First-principles data

- reaction [Zr(OH)2(H2O)6]²⁺ + C2H4O2 ⇌ [Zr(C2H3O2)(OH)(H2O)5]²⁺ + 2 H2O in aqueous solution, ligand, in any protonation state: acetate: LC-ωPBE-D3(BJ)/SMD//B3LYP-D4 with no outer waters (remark: not checked against measurements, and ωB97M-V/SMD's mean absolute error on binding constants is 9.3 log units) log10 of the equilibrium constant at 25 °C 5.8
- aqueous reaction [Ge(OH)5]⁻ + C2H6O2 → [Ge(C2H4O2)(OH)3]⁻ + 2 H2O, ligand, in any protonation state: ethylene glycol: r²SCAN-D4/SMD//B3LYP-D4 with no outer waters (remark: not checked against measurements, and ωB97M-V/SMD's mean absolute error on binding constants is 9.3 log units) log10 of the equilibrium constant at 25 °C 3.0
- ligand substitution in aqueous medium ([Pt(OH)4(H2O)2] + C2H8N2 ⇄ [Pt(C2H8N2)(OH)4] + 2 H2O), ligand, in any protonation state: ethylenediamine: r²SCAN-D4/SMD//B3LYP-D4 with 12 explicit outer waters (remark: not checked against measurements, and ωB97M-V/SMD's mean absolute error on binding constants is 2.5 log units; a structure keeps a stray imaginary mode) log10 of the equilibrium constant at 25 °C 25.0
- the aqueous equilibrium [WO4]²⁻ + C6H5NO2 ⇌ [WO3(C6H4NO2)(OH)]²⁻, ligand, in any protonation state: picolinate: DLPNO-CCSD(T)/CBS//B3LYP-D4 plus ωB97M-V/SMD solvation with no outer waters (remark: not checked against measurements, and ωB97M-V/SMD's mean absolute error on binding constants is 9.3 log units) log10 of the equilibrium constant at 25 °C 2.0